Compound, Symmetry, Theory, Mean electronic relative permittivity, Long-wavelength refractive index (mean over directions)
BaCaSeS, "P1, triclinic", r2SCAN, 4.798, 2.191